Computed values

Al3 Ir1 [#194], Co-on-Ir substitution, 12.5% Co substitution by r2SCAN -> DOS near E$_{F}$ (about ±0.4 eV) 0.195 states/eV per atom
CuAl4 [R-3m] by EAM (force field) -> wavenumber of the lowest-lying optical phonon at the Brillouin zone centre (negative if imaginary) 85.31 1/cm
Ag1 Bi1 Mg1(1 1 0) slab [#216], 21.1 Å thick layer by MVS -> E$_{vac}$ − E$_{F}$ 4.13 eV
Ca3Y3As2PS3 [Cm] by PBEsol -> G$_{H}$ 46.76 GPa, Young's modulus (Voigt–Reuss–Hill average) 114.1 GPa, highest Γ-point phonon frequency of the simulation cell 274.9 1/cm, mixing energy relative to CaYAsS and CaYPS in the R3m structure 1.067 meV per atom, polycrystalline Poisson's ratio ν (Hill average) 0.220, polycrystalline longitudinal elastic wave velocity v$_{l}$ 5.718 km/s